{"compound": "ordered PtAl0.25Ga0.75", "space_group": "Im-3m, No. 229", "method": "r²SCAN", "remark": "doubtful: the cell and its end members may not have kept one structure", "energy of mixing ΔE_mix (reference states: PtAl and PtGa, both in space group Pm-3m) [meV per atom]": 11.27}